DFT results

Within DFT-PBE, the (010) surface plane of CSi4 in C2/m, #12 (5.2 Å film) is found to have a density of states within about 0.2 eV of the Fermi level of 0.285 states/eV per atom.
Within rev-vdW-DF2, a two-dimensional crystal of CdI2-type MgI2 (2 layers) is found to have an electron affinity of 2.94 eV.